DFT results

| Formula | Symmetry | Case | Method | Result |
|---|---|---|---|---|
| AuBaP | I-4m2 | on the lattice of SrAuP | PET-OMat-S (machine-learned potential) | C44 33.24 GPa; Poisson's ratio from the Hill-averaged bulk and shear moduli 0.316; longitudinal sound velocity v_l (polycrystalline) 3.999 km/s; transverse wave speed c_T in a polycrystalline solid 2.076 km/s; Debye temperature from elastic constants 240.6 K |
| ZnIn2PbAs4 | I-42m | - | PBEsol | bulk modulus 55 GPa |
| AgF6HoRb2 | P4/mcc | - | HSE06 | magnetic moment 0.40 μB per atom |
| Pb3Rb2Te5 | C2/m | - | r2SCAN | bulk modulus 17 GPa |
| Fe7Si | I4/mmm | - | PET-OMat-S (machine-learned potential) | arithmetic mean of the Voigt and Reuss shear moduli 82.91 GPa; Hill Young's modulus E_H 211.3 GPa; C11 289.1 GPa; C12 47.57 GPa; C13 126.7 GPa; C33 223.7 GPa |
| AlAu2GaTi2 | P-4m2 | - | PBEsol | V/N 18.2 A^3/atom |
| Ni5PtSi6 | Pmm2 | - | WC | E_form -0.52 eV atom⁻¹ |
| AlFeMgNb | F-43m | - | N12 | V/N 14.3 A^3/atom |